Calculated properties

Calculations on the Ru (10-11) GB with a vacancy at the compressed site (2× supercell) with PET-MAD (a learned potential) yield an energy of segregation per defect of -0.5 eV, a grain boundary energy (GBE) of 1.46 J m⁻² and an excess volume V_ex of 0.347 Å.
Calculations on the C-doped Cu Σ11(113) GB (interstitial site 1 plus loose substitutional site, 2× cell) with LDA (SIESTA, on a learned potential's structure, single-ζ) yield a RA product of 0.8413 fΩ m².
Calculations on the amorphous Ti0.33(Si,Ge)0.67 contact to Si0.5Ge0.5 with Ge replaced by As at film site 5 (neighbouring atoms 3 Ti, 2 Ge and 1 Si, sample 4) with a tunnelling model on HSE06 + SOC yield a log₁₀[ρ_c/(Ω cm²)] of -9.03.
With PET-MAD (a learned potential), we obtain for the Al jump between two O neighbors of Si⁴⁺ around site 9 in oxygen-deficient amorphous SiO2 (one O vacancy, Si-O-Si = 118° and 126°) an energy after the jump minus energy before of 2.10 eV and a migration energy barrier of 2.76 eV.
With PET-MAD (a learned potential), we obtain for the O–Si⁴⁺–O hop of boron around site 25 (∠Si–O–Si = 136° and 142°) in model C of a thick, rough Si(001)–SiO2 interface with a net charge of +1 an energy after the jump minus energy before of -0.407 eV and a migration energy barrier of 2.61 eV.
With HSE06 (CP2K, on a learned potential's structure), we obtain for As diffusion via Si⁰–Sn–O (substitutional Sn on the Si²⁺ site) at the SiO2/Si(001) interface (model A, entry 32, d(Si–Si) = 2.36 Å, ∠Si–O–Si = 142°) an energy after the jump minus energy before of 1.25 eV and a migration energy barrier of 2.09 eV.
With r2SCAN (VASP, free layers: 2, k points: 12, layers: 4), we obtain for O/Al(111) at -4.5% strain an O adatom adsorption energy (1/4 ML) of -4.53 eV, an E_ads(O) from 1/4 to 1/2 ML of -4.53 eV, an adsorption-induced work-function shift ΔΦ at θ = 1/4 ML of -0.03 eV and a perpendicular O vibrational frequency at 1/4 ML of 449 cm⁻¹.
With r2SCAN (CP2K, on a learned potential's structure), we obtain for a Σ5(100) twist grain boundary in copper a RA product of 0.1516 fΩ m².
With r2SCAN (our DFT code, relaxing), we obtain for a Σ3(112) boundary in molybdenum containing an interstitial oxygen impurity at site 1 an energy of segregation per defect of -1.74 eV, an excess volume V_ex of 0.580 Å and a RA product of 1.211 fΩ m².
Calculations on Sb for Si in plane 2 (site 3, with 1 Ti and 4 Si as neighbours) at a contact of amorphous Ti0.50Si0.50 on Si, sample 17 with HSE06 + SOC yield a bulk-to-site segregation energy of -0.674 eV and an electron barrier height shift of -0.188 eV.
With PET-MAD (a learned potential), we obtain for a Σ9(114) GB in tungsten with interstitial B at site 1 in a 2-fold supercell an energy of segregation per defect of -3.52 eV, a grain boundary energy (GBE) of 1.09 J m⁻² and an excess volume V_ex of 0.403 Å.
With r2SCAN (our DFT code, on VASP's structure, spin orbit: False), we obtain for Sn for Si in plane 1 (site 1, with 1 Ti, 2 Ge and 2 Si as neighbours) at a contact of amorphous Ti0.50(Si,Ge)0.50 on Si0.5Ge0.5, sample 9 a bulk-to-site segregation energy of 0.0813 eV and an electron barrier height shift of -0.0266 eV.
Calculations on F2(H3C)Si-OCF3 undergoing exchange with HCOF with OrbMol (a learned potential, on PBE0 structures) yield an activation energy barrier of 1.437 eV and a reaction energy ΔE of -0.362 eV.
With HSE06 + SOC, we obtain for Se for Si in plane 1 (site 4, with 3 Ti and 2 Si as neighbours) at a contact of amorphous Ti0.50Si0.50 on Si, wide sample 4 a bulk-to-site segregation energy of -2.63 eV and an electron barrier height shift of 0.0575 eV.
Calculations on Sb_Si at the a-Ni0.50Si0.50/Si contact (plane 3, site 3, 4 Si neighbours, sample 4) with r2SCAN (our DFT code, on VASP's structure) yield a bulk-to-site segregation energy of -0.781 eV and an electron barrier height shift of -0.694 eV.
Calculations on the B_Si point defect in layer 1 of Si0.5Ge0.5/a-Ti0.62(Si,Ge)0.38 interface sample 1 (site 3, coordination environment: 2 Ti, 1 Ge, 2 Si) with r2SCAN (VASP, relaxed) yield a bulk-to-site segregation energy of -0.748 eV, an electron barrier height shift of 0.104 eV and an added volume ΔV from the dopant of -12.5 Å^3.
Calculations on O/Ni_2ML/Co(0001) (+1.5% strain) with HSE06 (our DFT code) yield an O adatom adsorption energy (1/4 ML) of -2.07 eV and an adsorption-induced work-function shift ΔΦ at θ = 1/4 ML of 1.28 eV.
With a tunnelling model on HSE06 + SOC, we obtain for a-Zr0.50Si0.50/Si contact sample 2 with interstitial Sb in the film (site 2, neighbors: 4 Zr, 5 Si) a log₁₀[ρ_c/(Ω cm²)] of -8.90.
With PET-MAD (a learned potential, unrelaxed), we obtain for As for Si in plane 4 (site 1, with 4 Si as neighbours) at a contact of amorphous Ti0.50Si0.50 on Si, wide sample 7 a bulk-to-site segregation energy of -0.0946 eV.
With PET-MAD (a learned potential), we obtain for oxygen on a monolayer of Be on Co on Be(0001) at +4.5% strain an O adatom adsorption energy (1/4 ML) of -5.41 eV, an E_ads(O) from 1/4 to 1/2 ML of -5.40 eV, a differential O adsorption energy from 1/2 to 1 ML of -4.18 eV and a perpendicular O vibrational frequency at 1/4 ML of 490 cm⁻¹.
Calculations on C hopping along O-Si⁴⁺-O at a thick Si(001)/SiO2 interface, model A (around 18: Si-O-Si 136° and 129°) at +0.7% strain with PET-MAD (a learned potential) yield a formation energy (reference: atom in c-Si) of 5.18 eV and a migration energy barrier of 1.62 eV.
Calculations on the Σ9(221) GB in Rh with PET-MAD (a learned potential) yield a grain boundary energy (GBE) of 1.13 J m⁻² and an excess volume V_ex of 0.249 Å.
With r2SCAN, we obtain for a Σ3(111) boundary in molybdenum containing an interstitial sulfur impurity at site 1 an energy of segregation per defect of -2.58 eV, a grain boundary energy (GBE) of -0.333 J m⁻², an excess volume V_ex of 0.936 Å and a RA product of 1.252 fΩ m².
Calculations on H3Si-SiH3 bond activation by insertion of GeH(CH3) with OrbMol (a learned potential, on PBE0 structures) yield an insertion barrier ΔE‡ of 11.85 kJ/mol, an E(products) − E(reactants) of -179.90 kJ/mol and a S–T gap of the attacking species of 106.73 kJ/mol.
With HSE06 (VASP, on a learned potential's structure), we obtain for the calcium defect of charge +2 moving along an O-Si⁴⁺-O unit in the amorphous SiO2 network (structure A, around site 111, 150° and 136° Si-O-Si bridges) a formation energy ΔE_f w.r.t. the atom in c-Si and a host carrying the same net charge of -14.2 eV and an energy after the jump minus energy before of 0.0607 eV.
With ωB97M-V (PySCF, def2-TZVPD, basis: jun-cc-pV(T+d)Z), we obtain for the insertion of AlCl into H3Ge-Cl a binding energy of the pre-reaction complex of 18.40 kJ/mol and an E(products) − E(reactants) of -165.42 kJ/mol.
Calculations on the Ru(10-12) GB with C_i at site 2 and C_Ru at the small-volume site with r2SCAN (our DFT code, relaxing) yield an energy of segregation per defect of -0.51 eV, an excess volume V_ex of 0.790 Å and a RA product of 0.8664 fΩ m².
With PET-MAD (a learned potential), we obtain for O* on the Mo(110)-supported W monolayer an O adatom adsorption energy (1/4 ML) of -4.88 eV, an E_ads(O) from 1/4 to 1/2 ML of -5.04 eV, a differential O adsorption energy from 1/2 to 1 ML of -4.40 eV and a perpendicular O vibrational frequency at 1/4 ML of 507 cm⁻¹.
With r2SCAN (VASP, four layers), we obtain for oxygen on a monolayer of Pt on Ag on Pt(111) at +3.5% strain an O adatom adsorption energy (1/4 ML) of -1.70 eV, an adsorption-induced work-function shift ΔΦ at θ = 1/4 ML of -0.22 eV and a perpendicular O vibrational frequency at 1/4 ML of 417 cm⁻¹.
With PET-MAD (a learned potential), we obtain for O/Ni(111) at +5% strain an O adatom adsorption energy (1/4 ML) of -3.80 eV, an E_ads(O) from 1/4 to 1/2 ML of -3.08 eV, a differential O adsorption energy from 1/2 to 1 ML of -1.58 eV and a perpendicular O vibrational frequency at 1/4 ML of 483 cm⁻¹.
Calculations on F2(H3C)Si–OSiF3 with OrbMol (a learned potential, on PBE0 structures) yield a Si-O bond energy of 6.498 eV and an energy of reaction with the CF radical of -0.908 eV.
Calculations on Sb replacing Ge in the amorphous layer at the Ti0.50Ge0.50/Ge interface (site 12, 7-fold Ti coordination, sample 2) with PET-MAD (a learned potential, unrelaxed) yield a bulk-to-site segregation energy of -0.616 eV.